DFT results

Task: estimate the HSE06 on r²SCAN geometries result for an O atom (bonded to 2 In and 1 Ga; to 2 In and 2 Ga without the defect; 3.84 Å from the defect) at interstitial H (charge -1; as a hydroxyl; nearest metals Ga at 2.4 Å, Ga at 2.4 Å, Zn at 2.5 Å, In at 3.1 Å and In at 3.2 Å) in amorphous InGaZnO4 cooled from the melt at 3 K/ps (remark: such values missed their lab check; a learned potential made the glass; metals trap two of the electrons, and in HSE06 such forms are almost never as stable as charge +1; includes a lasting rearrangement of the glass).
Answer: nuclear quadrupole coupling constant C_Q of ¹⁷O -4.62 MHz